DFT results

compound  symmetry  case  theory  remark  result
Ni2Al5 intermetallic  -  (001) surface slab, ~10 Å thick, outermost Al replaced by In  r²SCAN  doubtful  density of states within about 0.2 eV of the Fermi level 0.351 states/eV per atom
Sr2RhGa intermetallic  R3m  (11-20) slab, 10.7 Å thick film  GGA-PBEsol  -  density of states within about 0.2 eV of the Fermi level 0.692 states/eV per atom
Ce2O2S  P-3m1  (11-20) slab, 3.9 Å thick film  GGA-PBEsol  -  density of states within about 0.2 eV of the Fermi level 2.767 states/eV per atom; spin polarisation near the Fermi level 97.66 %; largest spin moment on one atom 0.773 μB
Ru4Ni  Immm  (010) surface, 5.5 Å film  r²SCAN  -  density of states within about 0.2 eV of the Fermi level 1.589 states/eV per atom
V2In intermetallic  I4/mmm  (110) slab, 11.2 Å thick film  r²SCAN  -  density of states within about 0.2 eV of the Fermi level 0.925 states/eV per atom
Ni2AuIn intermetallic  P6mm  (10-10) slab, 5.8 Å thick film  HSE  doubtful  density of states within about 0.2 eV of the Fermi level 0.298 states/eV per atom
Hf5Co4Zn intermetallic  P4/mmm  (110) slab, 4.4 Å thick film  GGA-PBEsol  -  density of states within about 0.2 eV of the Fermi level 0.835 states/eV per atom; largest spin moment on one atom 0.000 μB
IrZnIn2 intermetallic  P63/mmc  (0001) slab, 8.6 Å thick film  GGA-PBEsol  -  density of states within about 0.2 eV of the Fermi level 0.486 states/eV per atom
NbIrIn intermetallic  P-62m  (10-10) slab, 13.3 Å thick film  r²SCAN  -  density of states within about 0.2 eV of the Fermi level 0.520 states/eV per atom
La2ScZn intermetallic  P4mm  (110) slab, 7.5 Å thick film  HSE  -  density of states within about 0.2 eV of the Fermi level 0.929 states/eV per atom
ScHfCu intermetallic  -  (100) surface slab, ~8 Å thick, outermost Cu replaced by Ni  GGA-PBEsol  -  density of states within about 0.2 eV of the Fermi level 1.260 states/eV per atom; spin polarisation near the Fermi level 5.57 %; largest spin moment on one atom 0.204 μB
hafnium chromium nitride (Hf3Cr2N5)  I4/mmm  (110) slab, 8.8 Å thick film  r2SCAN+rVV10  -  density of states within about 0.2 eV of the Fermi level 0.183 states/eV per atom; largest spin moment on one atom 3.188 μB
CaCuIn2 intermetallic  Cmcm  (010) slab, 5.3 Å thick film  HSE  doubtful: the average over energy may be far from the value at the Fermi level itself, and can even change the other way  density of states within about 0.2 eV of the Fermi level 0.439 states/eV per atom
YInSn  P3m1  (11-20) surface, 4.6 Å film  TASK  -  density of states within about 0.2 eV of the Fermi level 0.504 states/eV per atom
Sc3CoAg2 intermetallic  Cmmm  (010) slab, 6.8 Å thick film  r²SCAN  doubtful  density of states within about 0.2 eV of the Fermi level 0.720 states/eV per atom
titanium vanadium arsenide (TiVAs)  P4/nmm  -  SOGGA  -  density of states within about 0.2 eV of the Fermi level 0.825 states/eV per atom
CoPdGe2Si2  R3m  (11-20) slab, 5.9 Å thick film  vdW-DF-cx  -  density of states within about 0.2 eV of the Fermi level 0.538 states/eV per atom
FeIr2Pd intermetallic  R3m  (11-20) slab, 4.0 Å thick film  HISS  -  density of states within about 0.2 eV of the Fermi level 0.312 states/eV per atom; spin polarisation near the Fermi level 33.91 %; largest spin moment on one atom 3.580 μB
ytterbium palladium silicide (YbPd2Si)  Pnma  (010) slab, 6.9 Å thick film  GGA-PBEsol  -  density of states within about 0.2 eV of the Fermi level 2.618 states/eV per atom
Ir6Al2B  Fm-3m  (111) surface, 9.1 Å film  vdW-DF-cx  -  density of states within about 0.2 eV of the Fermi level 0.876 states/eV per atom
Mg3RhCu2 intermetallic  P4/mmm  (110) slab, 8.9 Å thick film  v2-sregTM  doubtful  density of states within about 0.2 eV of the Fermi level 0.632 states/eV per atom
tantalum titanium carbide (TaTi2C3)  P-3m1  (10-10) slab, 10.7 Å thick film  optB88-vdW  -  density of states within about 0.2 eV of the Fermi level 0.307 states/eV per atom
cobalt tungsten phosphide (CoWP2)  P63/mmc  (11-20) slab, 8.2 Å thick film  GGA-PBEsol  -  density of states within about 0.2 eV of the Fermi level 0.692 states/eV per atom
Ca3Pt2In3 intermetallic  P-62m  (10-10) slab, 19.1 Å thick film  HSEsol  doubtful  density of states within about 0.2 eV of the Fermi level 0.465 states/eV per atom